compound & space group & case & method & remark & defect contribution to the mean phonon scattering rate at 0.5 THz [ns⁻¹] & defect contribution to the mean phonon scattering rate at 1 THz [ns⁻¹] & defect contribution to the mean phonon scattering rate at 1.5 THz [ns⁻¹] & defect contribution to the mean phonon scattering rate at 2 THz [ns⁻¹] & defect contribution to the mean phonon scattering rate at 3 THz [ns⁻¹] & defect contribution to the mean phonon scattering rate at 4 THz [ns⁻¹] \\
\hline
ZnInGaO$_4$ & R3m, rhombohedral & P$_\text{Zn}$, ordered approximant, net defect charge +3 e, 1×10²⁶ defects/m³, e-ph scattering omitted & HSE06 (partly with r²SCAN force constants) + T-matrix and Boltzmann transport & the same calculation in r2SCAN missed its lab check on dopants that give free carriers; the defect's scattering is probably a little low; the real, disordered material conducts heat much less well & 0.17 & 3.0 & 19 & 83 & 110 & 130 \\